Computed values

Q: What does HSE06 give for the (111) facet of B20 RuGe [P2_13] (top layer Ge, then Ru, from the bulk band edges)?
A: The ionization energy is 4.53 eV.

Q: What does HSE06 give for the (010) facet of RbH2PO3 [P2_1/c] (top layer a half-occupied layer of H, then O (out of H2O), RbO, P, O, 2 H (out of H2O), O, a half-occupied layer of H and RbO, from the bulk band edges)?
A: The ionization energy is 7.16 eV.

Task: estimate the HSE06 result for the (110) facet of dittmarite-type KMgPO4·H2O (top layer H, then O and O, from the bulk band edges).
Answer: ionization energy 7.08 eV

Q: What does HSE06 give for the (001) facet of C3H12Li2N6O7S [C2/c] (top layer a half-occupied layer of H, then a half-occupied layer of H, HON, H, N, Li, H2O, C3O3N2S, H2O, Li, N, H, HON and 2 H, from the bulk band edges)?
A: The ionization energy is 7.05 eV.

Q: What does HSE06 give for the (110) facet of stannite-type Cu2CdSnS4 (top layer Cu2S2, then CdSnS2, from the bulk band edges)?
A: The ionization energy is 6.20 eV.

Q: What does r²SCAN give for the (001) facet of ordered Mg0.75Zn0.25O [P4/mmm] (top layer ZnO, then MgO, from the bulk band edges)?
A: The ionization energy is 5.26 eV.

Task: estimate the r²SCAN result for the (103) facet of Ca3Al2O6 [I4/mmm] (top layer 2 O, then Al and Ca, from the bulk band edges).
Answer: ionization energy 4.54 eV

Task: estimate the r2SCAN+rVV10 result for the (101) surface of HgBeTe2 [I-42d] (ending in half a plane of Hg over Te, from the bulk band edges).
Answer: ionization energy 5.29 eV

Task: estimate the r²SCAN result for the (101) facet of anti-K2NiF4-type Ca4P2O (top layer a half-occupied layer of CaO, then Ca, from the bulk band edges).
Answer: ionization energy 2.78 eV

Task: estimate the HSE06 result for the (0001) surface of hexagonal Gd2O3 [P-3m1] (ending in O over Gd, from the bulk band edges).
Answer: ionization energy 6.95 eV

Q: What does HSE06 give for the (001) surface of HgZnTe2 [I-42d] (ending in Hg (out of HgZn) over 2 Te, from the bulk band edges)?
A: The ionization energy is 5.20 eV.

Task: estimate the HSE06 result for the (100) facet of luzonite-type In0.75Ga0.25As [P-43m] (top layer a half-occupied layer of In, then 2 As, from the bulk band edges).
Answer: ionization energy 4.80 eV

Task: estimate the r2SCAN+rVV10 result for the (110) facet of CuGaTeSe [I2_12_12_1] (top layer CuGaSe2, then CuGaTe2, from the bulk band edges).
Answer: ionization energy 4.97 eV

Task: estimate the r²SCAN result for the (010) facet of MgGa2S4 [C2/c] (top layer MgS2, then Ga2S2, from the bulk band edges).
Answer: ionization energy 6.16 eV

Q: What does r²SCAN give for the (011) facet of CuMg(SeO4)2 [P2_1/c] (top layer O, then O, from the bulk band edges)?
A: The ionization energy is 8.39 eV.

Task: estimate the r²SCAN result for the (102) facet of CaNb2O4 [Pbcm] (top layer 2 Nb, then Ca, from the bulk band edges).
Answer: ionization energy 3.92 eV

Task: estimate the HSE06 result for the (001) surface of MgHg4Te5 [I-4m2] (ending in half a plane of Hg over Te and Mg, from the bulk band edges).
Answer: ionization energy 5.36 eV

Q: What does r²SCAN give for the (010) facet of alpha-GdB3O6 (top layer 2 B, then 2 O, from the bulk band edges)?
A: The ionization energy is 7.56 eV.

Q: What does r2SCAN+rVV10 give for the (010) facet of ordered CdTe0.75S0.25 [Pmn2_1] (top layer Cd2Te2, then CdS, from the bulk band edges)?
A: The ionization energy is 5.69 eV.

Task: estimate the HSE06 result for the (311) facet of Sr2MnZrO6 [Fm-3m] (top layer SrO (out of SrO3), then Mn, from the bulk band edges).
Answer: ionization energy 5.02 eV

Q: What does r2SCAN+U give for the (11-1) facet of Ni2P2O7 [C2/m] (top layer 2 O, then P, from the bulk band edges)?
A: The ionization energy is 9.50 eV.

Q: What does r²SCAN give for the (100) surface of alpha-cristobalite SiO2 [P41212] (ending in O over Si, from the bulk band edges)?
A: The ionization energy is 9.37 eV.
When SiO2 (amorphous) is measured, the ionisation energy is 9.4 eV.

Q: What does HSE06 give for the (010) facet of andalusite (Al2SiO5) (top layer AlO2 (out of AlO4), then a half-occupied layer of Si, 2 O (out of AlO4) and O, from the bulk band edges)?
A: The ionization energy is 8.21 eV.

Q: What does r2SCAN+rVV10 give for the (-121) surface of Cs(C2HO4)(C2H2O4)·2H2O [P-1] (ending in O over O and H, from the bulk band edges)?
A: The ionization energy is 6.92 eV.